First-principles data

Compound & Symmetry & Case & Functional & Density of electronic states g(E) within roughly 0.4 eV on either side of the Fermi level [states/eV per atom] \\
\hline
Ca$_2$Mg$_3$Pd & R$\bar{3}$m & Zn$_{Mg}$, 8.33% Zn & r2SCAN meta-GGA & 0.584 \\